Calculated properties

Within r2SCAN meta-GGA, an O vacancy with added 2 H near the interface of amorphous SiO2 on amorphous InGaZnO4 (0.3 Å into the amorphous SiO2 from interface 1) (remark: one site in one model; a metastable level in HSE06; the same calculation in HSE06 missed its lab check) is found to have a +1/0 trap level above the valence band edge of amorphous InGaZnO<sub>4</sub> of 0.13 eV.
Within HSE06 hybrid DFT, N substituting for O, with F added, near the a-Al<sub>2</sub>O<sub>3</sub>/a-InGaZnO<sub>4</sub> interface (a-InGaZnO<sub>4</sub> side of interface 1, d = 2.5 Å) (remark: one site in one model; one charge is only metastable; the glass itself may hold the carrier; includes a wider rearrangement of the stack; this method missed its lab check) is found to have a +1/0 trap level above the valence band edge of amorphous InGaZnO<sub>4</sub> of 2.71 eV.
Within r2SCAN meta-GGA, oxygen vacancy with incorporated hydrogen near the interface between amorphous HfO<sub>2</sub> and the amorphous InGaZnO<sub>4</sub> beneath it (a-HfO<sub>2</sub> side of interface 1, d = 0.0 Å) (remark: one site in one model; one charge is only metastable; the glass itself may hold the carrier; the passivant doesn't stay bonded at the defect; includes a wider rearrangement of the stack; its depth differs with its charge; the same calculation in HSE06 missed its lab check) is found to have a +3/+1 trap level above the valence band edge of amorphous InGaZnO<sub>4</sub> of 2.00 eV.